Calculated properties

| crystal | symmetry | case | functional | result |
|---|---|---|---|---|
| MgHfPtZn | F-43m | +0.75% biaxial strain in the (001) plane | LDA | mean density of states in a window of roughly ±0.2 eV centred on EF 0.428 states/eV per atom; ⟨vF⟩ 4.204 10⁵ m/s; E(ε) − E(0) 0.842 meV atom⁻¹; avg. in-plane stress (+ = tension) 1.165 GPa |
| orthorhombic La2Zn2Al4SiGe | Amm2 | - | PBEsol | mean density of states in a window of roughly ±0.2 eV centred on EF 0.512 states/eV per atom |
| D022 niobium trialuminide | - | uniaxial strain ∥ [100]: -1.5% | revTPSS | mean density of states in a window of roughly ±0.2 eV centred on EF 0.157 states/eV per atom; ⟨vF⟩ 2.962 10⁵ m/s; E(ε) − E(0) 2.473 meV atom⁻¹; uniaxial normal stress (compression negative) -3.297 GPa |
| rhombohedral Ti2GaC | R3m | - | BLYP | mean density of states in a window of roughly ±0.2 eV centred on EF 0.373 states/eV per atom; ⟨vF⟩ 3.925 10⁵ m/s |
| hexagonal Lu2ZnC | P63/mmc | constrained to the Sc2ZnC lattice | HSEsol | mean density of states in a window of roughly ±0.2 eV centred on EF 0.527 states/eV per atom |
| EuCoGe3 | I4mm | - | PBEsol+U+SOC | mean density of states in a window of roughly ±0.2 eV centred on EF 0.403 states/eV per atom; max. atomic spin moment ms 6.638 μ_B; largest absolute orbital contribution to an atom's magnetic moment 0.088 μ_B |
| tetragonal ordered W0.5Mo0.5Pt2 | P4/mmm | uniaxial strain ∥ [001]: +1.6% | optB88-vdW | mean density of states in a window of roughly ±0.2 eV centred on EF 0.707 states/eV per atom; uniaxial normal stress (compression negative) 4.445 GPa |
| cubic BaCd4La | F-43m | constrained to the BaMg4La lattice | AM05 | mean density of states in a window of roughly ±0.2 eV centred on EF 0.795 states/eV per atom |
| tetragonal Ta2Se | P4/nmm | +1% (001) biaxial strain | r²SCAN+D3(BJ) | mean density of states in a window of roughly ±0.2 eV centred on EF 0.567 states/eV per atom; E(ε) − E(0) 3.969 meV atom⁻¹; avg. in-plane stress (+ = tension) 3.494 GPa |
| tetragonal Rh2PdZn3 | P4/mmm | +1% biaxial (100) strain at constant perpendicular cell length | LDA | mean density of states in a window of roughly ±0.2 eV centred on EF 0.442 states/eV per atom |
| rhombohedral LaPdNiZn | R3m | - | HSE06 | mean density of states in a window of roughly ±0.2 eV centred on EF 0.405 states/eV per atom; ⟨vF⟩ 5.007 10⁵ m/s; Voigt–Reuss–Hill shear modulus 29.40 GPa; polycrystalline Young's modulus (Hill) 78.73 GPa; elastic tensor component C11 129.6 GPa; elastic tensor component C12 65.15 GPa |
| V2Al | Fmmm | - | r2SCAN | mean density of states in a window of roughly ±0.2 eV centred on EF 0.782 states/eV per atom; ⟨vF⟩ 3.306 10⁵ m/s; direction-averaged ωp 4.469 eV; (ρλ)_avg over directions 10.48 10⁻¹⁶ Ω m² |
| monoclinic Au3CuAg2 | C2/m | uniaxial strain ∥ [010]: +3% | PBEsol+D3(BJ) | mean density of states in a window of roughly ±0.2 eV centred on EF 0.278 states/eV per atom |
| Mo6GaSi | Pm-3 | - | rev-vdW-DF2 | mean density of states in a window of roughly ±0.2 eV centred on EF 0.511 states/eV per atom |
| tetragonal CaAg2Cu4 | I4/mmm | - | LDA | mean density of states in a window of roughly ±0.2 eV centred on EF 0.349 states/eV per atom |
| NbRh3 | Pm-3m | - | r²SCAN+rVV10 | mean density of states in a window of roughly ±0.2 eV centred on EF 0.522 states/eV per atom; ⟨vF⟩ 5.510 10⁵ m/s |
| GeSbTe3 | R3m | - | r2SCAN | mean density of states in a window of roughly ±0.2 eV centred on EF 0.465 states/eV per atom |
| L12 TaIr3 | Pm-3m | at p = 4 GPa | PBEsol | mean density of states in a window of roughly ±0.2 eV centred on EF 0.355 states/eV per atom; ⟨vF⟩ 6.214 10⁵ m/s |
| rhombohedral CuAl4 | R-3m | constrained to the AgAl4 lattice | r²SCAN+SOC | mean density of states in a window of roughly ±0.2 eV centred on EF 0.383 states/eV per atom |
| trigonal WSn2S2Se4 | P3m1 | - | rVV10 | mean density of states in a window of roughly ±0.2 eV centred on EF 0.270 states/eV per atom; Voigt–Reuss–Hill shear modulus 20.44 GPa; polycrystalline Young's modulus (Hill) 52.08 GPa; elastic tensor component C11 111.5 GPa; elastic tensor component C12 33.45 GPa; elastic tensor component C13 16.68 GPa |
| tetragonal Ni6Zn2N | P4/mmm | - | HSE06 | mean density of states in a window of roughly ±0.2 eV centred on EF 0.341 states/eV per atom |
| Ti4C2GeAl | P-6m2 | - | SCAN | mean density of states in a window of roughly ±0.2 eV centred on EF 0.372 states/eV per atom |
| inverse perovskite Sc3InN | - | uniaxial strain ∥ [111]: -1% | r²SCAN+D3(BJ) | mean density of states in a window of roughly ±0.2 eV centred on EF 0.461 states/eV per atom; E(ε) − E(0) 1.228 meV atom⁻¹; uniaxial normal stress (compression negative) -2.279 GPa |
| cubic ScRu2Ga | Fm-3m | constrained to the ScCu2Ga lattice | PBEsol | mean density of states in a window of roughly ±0.2 eV centred on EF 1.116 states/eV per atom; ⟨vF⟩ 3.399 10⁵ m/s; direction-averaged ωp 5.500 eV; (ρλ)_avg over directions 6.426 10⁻¹⁶ Ω m² |